Computed values

* CuFe2S2Se2Tl (I-4m2), double counting: fixed, kelvin: 600: r²SCAN+DMFT at 600 K with a fixed double counting, paramagnetic paramagnet's gap by DMFT 0.0 eV, largest instantaneous local moment along one axis by DMFT 2.76 μB
* As2TiV (P2_1/m), double counting: fixed, bands: pbesol, kelvin: 600: PBEsol+DMFT at 600 K with a fixed double counting, paramagnetic paramagnet's gap by DMFT 0.0 eV, mass enhancement by DMFT 1.43, electronic heat capacity coefficient γ by DMFT, per formula unit 14.8 mJ/(mol K²), paramagnet's largest lasting local moment along one axis by DMFT 0.50 μB, largest instantaneous local moment along one axis by DMFT 1.96 μB
* Fe2NbRu2Sn2Ti (P-4m2), double counting: fixed, bands: pbesol, kelvin: 600: PBEsol+DMFT at 600 K with a fixed double counting, paramagnetic paramagnet's gap by DMFT 0.0 eV, mass enhancement by DMFT 2.00, electronic heat capacity coefficient γ by DMFT, per formula unit 33.9 mJ/(mol K²), paramagnet's largest lasting local moment along one axis by DMFT 0.80 μB, largest instantaneous local moment along one axis by DMFT 1.88 μB
* MnNb3 (Pm-3n), double counting: fixed, bands: pbesol, kelvin: 600: PBEsol+DMFT at 600 K with a fixed double counting, paramagnetic paramagnet's gap by DMFT 0.0 eV, mass enhancement by DMFT 1.45, electronic heat capacity coefficient γ by DMFT, per formula unit 13.8 mJ/(mol K²), paramagnet's largest lasting local moment along one axis by DMFT 0.90 μB, largest instantaneous local moment along one axis by DMFT 2.31 μB
* CrNb8S8Ta7 (P4mm), double counting: fixed, bands: pbesol, kelvin: 600: PBEsol+DMFT at 600 K with a fixed double counting, paramagnetic paramagnet's gap by DMFT 0.0 eV, mass enhancement by DMFT 1.09, electronic heat capacity coefficient γ by DMFT, per formula unit 46.2 mJ/(mol K²), lasting local moment by DMFT 0.29 μB, instantaneous local moment by DMFT 1.95 μB
* H12Rh6Y (R-3): PBEsol+DMFT at 600 K with a fixed double counting, paramagnetic paramagnet's gap by DMFT 0.0 eV, mass enhancement by DMFT 1.20, electronic heat capacity coefficient γ by DMFT, per formula unit 9.0 mJ/(mol K²), largest instantaneous local moment along one axis by DMFT 1.16 μB, paramagnet's largest lasting local moment along one axis by DMFT 0.10 μB
* AsB2Cr5 (I4/mcm), u: 6.7, j: 0.76, double counting: fixed, bands: r2scan, kelvin: 600: r²SCAN+DMFT at 600 K with U = 6.7 eV, J = 0.76 eV and a fixed double counting, paramagnetic paramagnet's gap by DMFT 0.0 eV, paramagnet's largest lasting local moment along one axis by DMFT 0.72 μB, largest instantaneous local moment along one axis by DMFT 2.17 μB
* CoNbPd4 (Amm2), double counting: fixed, bands: r2scan, kelvin: 600: r²SCAN+DMFT at 600 K with a fixed double counting, paramagnetic paramagnet's gap by DMFT 0.0 eV, paramagnet's largest lasting local moment along one axis by DMFT 0.93 μB, largest instantaneous local moment along one axis by DMFT 1.73 μB
* BCo7Pd2 (Cmcm), double counting: fixed, bands: pbesol, kelvin: 600: PBEsol+DMFT at 600 K with a fixed double counting, paramagnetic paramagnet's gap by DMFT 0.0 eV, mass enhancement by DMFT 3.11, electronic heat capacity coefficient γ by DMFT, per formula unit 241.9 mJ/(mol K²), paramagnet's largest lasting local moment along one axis by DMFT 1.20 μB, largest instantaneous local moment along one axis by DMFT 1.74 μB
* Pd9Te (P4/nmm), double counting: fixed, bands: pbesol, kelvin: 600: PBEsol+DMFT at 600 K with a fixed double counting, paramagnetic paramagnet's gap by DMFT 0.0 eV, mass enhancement by DMFT 1.20, electronic heat capacity coefficient γ by DMFT, per formula unit 36.0 mJ/(mol K²), paramagnet's largest lasting local moment along one axis by DMFT 0.10 μB, largest instantaneous local moment along one axis by DMFT 0.75 μB
* Fe3SiTi2 (P6_3/mmc), double counting: fixed, bands: pbesol, kelvin: 600: PBEsol+DMFT at 600 K with a fixed double counting, paramagnetic paramagnet's gap by DMFT 0.0 eV, mass enhancement by DMFT 2.22, electronic heat capacity coefficient γ by DMFT, per formula unit 79.7 mJ/(mol K²), paramagnet's largest lasting local moment along one axis by DMFT 0.89 μB, largest instantaneous local moment along one axis by DMFT 1.94 μB
* CoCrP (P-62m), double counting: fixed, bands: r2scan, kelvin: 600: r²SCAN+DMFT at 600 K with a fixed double counting, paramagnetic paramagnet's gap by DMFT 0.0 eV, lasting local moment by DMFT 1.39 μB, instantaneous local moment by DMFT 2.4 μB